Computed values

GeTeS4 (space group Cmmm); WC; theoretical band-gap energy 0.00 eV
Pd3Cd3Sb2 (space group Pm), +2% biaxial strain in the (010) plane; PBEsol; theoretical band-gap energy 0.00 eV
trigonal AlGaN2 (space group #156), (11-20) plane strained biaxially by -1.5%; HSE06@PBE; theoretical band-gap energy 4.12 eV
PbFCl-type BaFI, -0.75% [110] uniaxial strain; PBE+D3(BJ); theoretical band-gap energy 4.15 eV